Simulation summary

Compound; Case; Theory; Remark; Quadrupole coupling C_Q of ¹⁷O [MHz]
amorphous In-Ga-Zn-O (In:Ga:Zn = 4:1:1); O atom (bonded to 3 In and 1 Ga at 1.88 to 2.57 Å), sample 5, generated by quenching, no defect introduced; HSE06 on r2SCAN geometries; "such values missed their lab check; a learned potential made the glass"; -3.21